Simulation summary

According to a mean-field microkinetic model on optB88-vdW//rev-vdW-DF2 (worse than guessing on published processes), thermal ALD of Ir on Ir(211) from Ir(acac)(CO)2, then O2 (doses: 10 Pa for 2 s then 100 Pa for 10 s, with 5 s purges, acac: acetylacetonate) (remark: this model missed its lab check; every site acts as a step edge in the model; the precursor already loosens a ligand as it lands; the model has no sink for the precursor's carbon, so any that stays limits growth; unlimited, CVD-like growth from an endless supply of gas, with solid C favoured; the outcome rests on a by-product's vapour pressure, which is very unsure) has a net Ir growth per cycle at 400 °C of 33 atoms/nm².